First-principles data

Q: What does CCSD(T)//ωB97X-D3(BJ) give for gaseous Mn(CO)4 (name: tetracarbonylmanganese) (remark: not checked against measurements; spin-contaminated)?
A: The first VDE of the corresponding monoanion is 2.61 eV.

Q: What does ωB97M-V//ωB97X-D3(BJ) give for gaseous Cu(MeCp)2 (name: bis(methylcyclopentadienyl)copper) (remark: not checked against measurements; the double hybrid and the other functionals disagree)?
A: The first VDE of the corresponding monoanion is 2.77 eV.

Q: What does CCSD(T)//ωB97X-D3(BJ) give for gaseous SiF3(NEt2) (name: (diethylamino)trifluorosilane) (remark: not checked against measurements; the ion is at best metastable)?
A: The first VDE of the corresponding monoanion is 1.64 eV.

Task: estimate the B2GP-PLYP-D3(BJ)//ωB97X-D3(BJ) result for gaseous MoCl(NCMe) (name: (acetonitrile)chloromolybdenum) (remark: not checked against measurements).
Answer: E(neutral) − E(anion) at the rearranged anion geometry 1.88 eV